Crystal; Symmetry; Functional; Elastic constant C44 [GPa]
In2AlPSb2; P3m1, trigonal; MACE-MPA-0 (machine-learned potential); 17.81
V3PdCu3In; P4mm; PET-MAD-S 1.6 (machine-learned potential); 83.57